Q: What does vdW-DF give for Ag substituting for Ca in Ca₂SnO₄ (dicalcium stannate) (space group Pbam, No. 55) (substituted fraction x = 1/8) (remark: doubtful: it includes the strain energy of another functional's geometry)?
A: The substitutional energy is 6.92 eV.

Task: estimate the r2SCAN meta-GGA result for As3 B2 In1 (space group Imm2, No. 44).
Answer: compression modulus 100 GPa

Q: What does HSE06 hybrid DFT give for a neutral P vacancy defect (site 1 of 2) in As1 In6 P2 Sb3 (space group Pmm2, No. 25) (24-atom supercell, referenced to the pure elements) (remark: doubtful: it includes the strain energy of another functional's geometry)?
A: The defect formation enthalpy ΔHf is 2.30 eV.

Q: What does r2SCAN meta-GGA give for a (112̄0)-oriented surface of Co₂Ni₂InSb (cobalt nickel indium antimonide) (space group P6̄m2, No. 187) (6.4-Å-thick slab) (remark: not the ground state)?
A: The magnetization M is 0.64 μB/atom.

Task: estimate the DFT (PBEsol) result for a (100)-oriented surface of CaPtH₄ (calcium platinum hydride) (space group Immm, No. 71) (11.6-Å-thick slab).
Answer: γ_surf 0.61 J m⁻²

Q: What does HSE06 hybrid DFT give for a neutral As vacancy defect (next to 6 In) in In₂AlAs₃ (indium aluminum arsenide) (space group P3̄m1, No. 164) (24 atoms/cell) (remark: doubtful)?
A: The N(E) within ~0.4 eV of EF is 0.269 states/eV per atom.

Q: What does r2SCAN meta-GGA give for a neutral Pt vacancy defect in IrPtGe₂ (iridium platinum germanide) (space group P2₁/m, No. 11) (32-atom supercell, referenced to the pure elements)?
A: The defect formation enthalpy ΔHf is 1.74 eV.

Task: estimate the DFT (PBEsol) result for Fe substituting for Nb (site 2 of 2) in HfNb2Si2C5 (space group Cm) (1 in 6).
Answer: unit cell dimension a 5.635 angstrom, cell parameter along the b axis 3.254 angstrom, cell length c 13.88 angstrom, mean dopant-site bond length (CN = 4) 1.985 angstrom and lattice volume change on a per-atom basis -1.791 %

Q: What does DFT (PBEsol) give for TiCoNi₂ intermetallic (space group P4/mmm, No. 123)?
A: The unit cell dimension a is 3.504 angstrom and the cell length c is 3.641 angstrom.

Task: estimate the r2SCAN meta-GGA result for a (111)-oriented surface of PuRh₃ intermetallic (space group Pm3̄m, No. 221) (11.4-Å-thick slab).
Answer: WF 3.89 eV

Q: What does r2SCAN meta-GGA give for Li substituting for Zr in cubic BaZrO3 (space group Pm-3m) (1 in 8)?
A: The substitutional energy is 12.07 eV.

Task: estimate the HSE06 hybrid DFT result for Ge substituting for P (site 3 of 10) in SrSi7P10 (space group P1) (1 in 20).
Answer: computed largest spacing between adjacent energy levels near the Fermi level 0.735 eV, computed HOMO-LUMO gap 0.735 eV, total spin magnetic moment of the cell 1 Bohr magnetons and maximum local spin moment 0.251 Bohr magnetons

Task: estimate the MS-PBEl result for a neutral Si vacancy defect in C3 Si2 Ta1 (space group I4̄m2, No. 119) (30 atoms/cell).
Answer: N(E) within ~0.4 eV of EF 0.186 states/eV per atom

Task: estimate the vdW-DF-cx result for a neutral Ti-on-Au antisite in Ti4AuInN2 (space group P-6m2) (32-atom cell, from the pure elements) (remark: doubtful: it includes the strain energy of another functional's geometry).
Answer: defect formation enthalpy ΔHf 0.72 eV

Q: What does HISS+SOC give for a (110)-oriented surface of HfPtNiIn intermetallic (space group F4̄3m, No. 216) (9.0-Å-thick slab)?
A: The N(E) within ~0.2 eV of EF is 0.419 states/eV per atom.

Q: What does r2SCAN meta-GGA give for Be substituting for Si in B2 Fe5 Si1 (space group I4/mcm, No. 140) (substituted fraction x = 1/4)?
A: The substitutional energy is 0.31 eV.

Task: estimate the HSE06 hybrid DFT result for the (110) surface of YTi2Co3 (space group P4/mmm) (4.2 Å film) (remark: doubtful: it includes the strain energy of another functional's geometry).
Answer: γ_surf 1.74 J m⁻²

Q: What does r2SCAN+rVV10 give for a two-dimensional crystal of ordered ZrS₀.₅Se₁.₅ (space group Pmn2₁, No. 31) (layer count 4) (remark: doubtful)?
A: The E_vac − E_CBM is 5.21 eV.

Task: estimate the DFT (PBEsol) result for a (101̄0)-oriented surface of Mg₂Ga intermetallic (space group P6̄2m, No. 189) (9.4-Å-thick slab).
Answer: WF 3.40 eV

Q: What does N12 give for Te substituting for Se in CuSeO4 (space group C2/c) (1 in 6)?
A: The total spin magnetic moment of the cell is 6 Bohr magnetons and the maximum local spin moment is 0.568 Bohr magnetons.

Q: What does HSE06 hybrid DFT give for Ta substituting for Sc in YScCu₂Ga₂ intermetallic (space group P3̄m1, No. 164) (substituted fraction x = 1/6)?
A: The N(E) within ~0.4 eV of EF is 0.422 states/eV per atom.

Task: estimate the r2SCAN+SOC result for a (110)-oriented surface of MgPd₂Cu intermetallic (space group Fm3̄m, No. 225) (6.4-Å-thick slab).
Answer: computed band gap 0.00 eV

Q: What does HSE06 hybrid DFT give for Zr8Pd5Pt3Sn2Ge2Si4 (space group Cm)?
A: The effective mass of electrons is 0.62 m_e.

Q: What does LC-ωPBE give for a neutral Sb antisite on the In site (site 4 of 6) in ordered In₀.₇₅Al₀.₂₅P₀.₈₇₅Sb₀.₁₂₅ (space group R3m, No. 160) (48 atoms/cell)?
A: The computed largest spacing between adjacent energy levels near the Fermi level is 4.427 eV and the computed HOMO-LUMO gap is 4.427 eV.

Q: What does SevenNet-l3i5 (machine-learned potential) give for SrCa5Mg4 (space group P4/mmm)?
A: The lowest zone-centre optic mode frequency (negative when imaginary) is 38.97 1/cm.

Task: estimate the LC-ωPBE result for a neutral Ge interstitial in Ge1 N8 Y6 Zn1 (space group P4̄2m, No. 111) (32 atoms/cell) (remark: doubtful).
Answer: computed largest spacing between adjacent energy levels near the Fermi level 5.402 eV

Q: What does TASK give for a (101̄0)-oriented surface of BaCu₂In intermetallic (space group P6₃/mmc, No. 194) (3.9-Å-thick slab)?
A: The WF is 2.90 eV.

Task: estimate the r2SCAN meta-GGA result for Mn substituting for Ta in Ta₂Ni₉Al intermetallic (space group P4/mmm, No. 123) (substituted fraction x = 1/8).
Answer: substitutional energy -0.87 eV

Q: What does HSE06 hybrid DFT give for Bi substituting for Te (next to 4 Zn) in Mg2Zn4Se3Te3 (space group Cm) (1 in 9)?
A: The computed largest spacing between adjacent energy levels near the Fermi level is 1.300 eV and the computed HOMO-LUMO gap is 0.000 eV.

Task: estimate the BLYP result for MgYAu2 (space group Fm-3m).
Answer: N(E) within ~0.4 eV of EF 0.549 states/eV per atom

Q: What does HSE06 hybrid DFT give for a (110)-oriented surface of ZrAuZn₂ intermetallic (space group F4̄3m, No. 216) (6.8-Å-thick slab) (remark: doubtful: it includes the strain energy of another functional's geometry)?
A: The γ_surf is 1.35 J m⁻².

Q: What does DFT-LDA give for a neutral Ga antisite on the Sb site (site 7 of 7) in In₆GaSb₇ (indium gallium antimonide) (space group P1, No. 1) (28-atom supercell, referenced to the pure elements) (remark: doubtful: it includes the strain energy of another functional's geometry)?
A: The defect formation enthalpy ΔHf is 1.40 eV.